First-principles data

The band of the antisymmetric C-H stretch of CH3 bonded to C (4 modes per cell) at the reacting site after the step O-H* + SiMe3(NEt2) → O-SiMe2(NEt2)* + CH4 on hydroxylated (101) face of α-cristobalite SiO$_2$ with 4.9 OH nm⁻² present as single silanols (1.6 nm² surface cell) was studied in rev-vdW-DF2 (remark: not checked against measurements; the product may have lower forms), where its IR intensity per cell with the field normal to the surface equals 14 km/mol. Within r2SCAN+rVV10, the band of the O-H stretch of hydrogen-bonded OH bonded to In and Zr (one mode per cell) at the reacting site before the step O-ZrCl3* + H2O → O-ZrCl2(OH)* + HCl (earlier: ZrCl4 binds at O-H and loses Cl as HCl) on amorphous InGaZnO$_4$ surface carrying 6.9 × 10¹⁴ OH/cm² (1.2 nm² surface cell) (remark: not checked against measurements; one small patch, and a learned potential made the glass; other bonds also changed, which the equation doesn't show) is found to have an IR intensity per cell with the field normal to the surface of 450 km/mol. The band of the Sn-H stretch of SnH bonded to three Si (one mode per cell) at the reacting site before the step H* + H* → H2(g) (at neighbouring atoms of two dimers in one row (Si-H and Sn-H)) on Si(001)(2×1)-H (2.4 nm² surface cell) was studied in r2SCAN+rVV10 (remark: not checked against measurements), where its IR intensity per cell with the field normal to the surface equals 45 km/mol.